First-principles data

## Mg2Pt2ZnIn in P-4m2, at 8 GPa
r2SCAN+D3(BJ)-ATM results
average DOS within approximately ±0.2 eV of the Fermi level: 0.382 states/eV per atom

## Al4N3P in R3m
r²SCAN results
average DOS within approximately ±0.2 eV of the Fermi level: 0.088 states/eV per atom